DFT results

H diffusion along the coincidence interface of Rh(111) with N-terminated wurtzite AlN(000-1), matched at 4:3 surface cells, rotated by 30°, AlN strained by -0.1% and -0.1%; RPBE (remark: the same calculation in r2SCAN missed its lab check; an idealized interface); energy of H in the substitutional position above its ground-state configuration there 0.18 eV; relative energy of interstitial H, referenced to the most stable H state there 0.00 eV